Simulation summary

Crystal, Case, Functional, Remark, ⁷¹Ga C_Q [MHz], EFG asymmetry parameter η
amorphous InGaZnO4, "Ga atom (bonded to 4 O; 3.85 Å from the defect) at an O vacancy holding two H (charge +2; as one H on metal and a hydroxyl; the missing O was bonded to 1 In, 1 Ga and 1 Zn; nearest metals Zn at 1.9 Å, Ga at 2.0 Å, In at 2.5 Å, Ga at 2.7 Å and Ga at 3.1 Å)", r2SCAN, such values missed their lab check; a learned potential made the glass, 27.8, 0.46